Q: What does optB88-vdW//r2SCAN+rVV10 give for the reaction Ru(chd)(CO)3 → Ru(chd)(CO)2* + CO (Ru(chd)(CO)3 = tricarbonyl(1,3-cyclohexadiene)ruthenium) on amorphous Si$_{3}$N$_{4}$ with 4.3×10¹⁴ cm⁻² NH$_{2}$ and 4.3×10¹⁴ cm⁻² NH (1.16 nm² of surface per supercell) (remark: r2SCAN+rVV10 missed its lab check on barriers; its edge-sharing tetrahedra may be unusually reactive; one patch of a glass that a learned potential made; the slab has a lower form)?
A: The activation energy from the adsorbed state is 1.55 eV and the transition-state level, with the zero of energy at the separated reactants is 0.63 eV.

Q: What does r2SCAN+rVV10 give for the reaction O-H* + MoOCl4 → O-MoCl4(OH)* on methylated amorphous SiO2 (a model of SiOCH), with 2.8 Si-CH3 and 1.4 OH per nm² (1.45 nm² cell) (remark: this method missed its lab check on barriers; one patch of a glass that a learned potential made; the slab may have a lower form)?
A: The activation energy from the adsorbed state is 1.41 eV and the transition-state level, with the zero of energy at the separated reactants is 0.61 eV.

Q: What does r2SCAN+rVV10 give for the etch step (*Ge)2(*SiH)GeF + HF(g) + H2O(g) → (*Ge)(*SiH)GeF2 + *GeH + H2O(g) (HF breaking the Ge-Ge back bond, with H2O as the proton's relay) on Si0.5Ge0.5(100)-(2×1), with one H on each dimer atom (1.22 nm² cell) (remark: this method missed its lab check on barriers; one random arrangement of the alloy)?
A: The activation barrier relative to the adsorbed state is 1.57 eV, the relative energy of the transition state, with the separated reactants as zero is 0.51 eV and the reverse barrier from the adsorbed products is 1.05 eV.

Task: estimate the HSE06-D3(BJ)//r2SCAN+rVV10 result for the reaction Ga(CH3)2* → GaCH3* + CH3* (decomposition of an adsorbed fragment; the group's CH3 moves to a surface Si atom that is three or more bonds from its site, and its Ga atom bonds to a surface Si atom that is two bonds from its site) at the two atoms of one dimer (Si-Ga(CH3)2 and Si-CH3) on otherwise uncovered silicon (001) surface with 2×1 periodicity (slab model with a 2.36 nm² lateral cell) (remark: r2SCAN+rVV10 missed its lab check on barriers; a state with two lone dangling bonds may have a lower, spin-polarized form).
Answer: ΔE‡ 0.28 eV and reverse reaction barrier 1.42 eV